Computed values

formula  method  remark  segregation energy from its most stable site in bulk Cu (negative if bound) [eV]
diffusion of Ag along the Σ11 (113)[1-10] symmetric tilt GB in fcc Cu  PBEsol  the same calculation in r2SCAN missed its lab check  -0.24